Simulation summary

yttrium zirconium oxide Y2ZrO5 [Pnma, #62]; diffusion Monte Carlo on cohesion (with LDA's fixed nodes, against r2SCAN); DMC correction to E_coh 0.15 eV/atom
Ca3AsP [R3c, #161]; diffusion Monte Carlo on cohesion (with LDA's fixed nodes, against r2SCAN); DMC correction to E_coh -0.26 eV/atom
Sc2CF2 [P-3m1, #164]; diffusion Monte Carlo on cohesion (with LDA's fixed nodes, against r2SCAN+rVV10); DMC correction to E_coh -0.28 eV/atom
rutile MgF2 [P42/mnm, #136]; diffusion Monte Carlo on cohesion (with LDA's fixed nodes, against r2SCAN+rVV10); DMC correction to E_coh -0.10 eV/atom
LiSbF6 [R-3, #148]; diffusion Monte Carlo on cohesion (with LDA's fixed nodes, against r2SCAN); DMC correction to E_coh 0.11 eV/atom
Be7SiB2C2 [Fd-3m, #227]; diffusion Monte Carlo on cohesion (with LDA's fixed nodes, against r2SCAN); DMC correction to E_coh -0.37 eV/atom
Zr4Sc2O8Se2S [P3m1, #156]; diffusion Monte Carlo on cohesion (with LDA's fixed nodes, against r2SCAN+rVV10); DMC correction to E_coh -0.08 eV/atom
NiAs-type MgTe; diffusion Monte Carlo on cohesion (with LDA's fixed nodes, against r2SCAN); DMC correction to E_coh 0.02 eV/atom